clean Co(0001), surface Co atom (bonded to 9 Co, and to Cl and W of the adsorbate; 0.1 Å above the adsorbate-free surface's top heavy atom; one of 4 alike) beside reacted WCl6 (split into Cl4W (on Co) and 2 × Cl (on Co)), coverage 1.19 per nm²; r2SCAN+rVV10 (remark: other products may be lower); shortest bond length Co-Co 2.42 Å; longest bond length Co-Co 2.52 Å; bond length Co-Cl (to the adsorbate) 2.49 Å; bond length Co-W (to the adsorbate) 2.92 Å